Calculations on PdAs (space group Fm$\bar{3}$m, cubic) with GGA-PBEsol yield a mass density of 8.82 g/cm³ and a total density of states (TDOS) at E$_{F}$ of 0.52 per eV per atom.
Calculations on Cs$_{2}$NaGaI$_{6}$ (space group I4/m, tetragonal) with r2SCAN+rVV10 yield a mass density of 4.60 g/cm³ and a cohesive energy per atom of 2.63 eV per atom.
Calculations on Li$_{2}$PtP (space group P3m1, trigonal) with r²SCAN yield a mass density of 6.82 g/cm³, an energy above the convex hull of competing phases of -25 meV atom⁻¹ and a total density of states (TDOS) at E$_{F}$ of 0.30 per eV per atom.
Calculations on Ti$_{4}$SnC$_{3}$ (space group P3m1, trigonal) with r²SCAN yield a mass density of 5.75 g/cm³, an energy above the convex hull of competing phases of 12 meV atom⁻¹, a cohesive energy per atom of 6.51 eV per atom and a total density of states (TDOS) at E$_{F}$ of 0.22 per eV per atom.